Computed values

formula & space group & functional & effective mass of conduction electrons along a direction inclined 15° to the reciprocal lattice vector a* [m0] & conduction-band effective mass along b [m0] & electron effective mass at 15° from the c axis [m0] \\
\hline
Ca1 Cs2 O4 Zn2 & C2/m, no. 12 & r2SCAN meta-GGA & 0.36 & 0.37 & 0.44 \\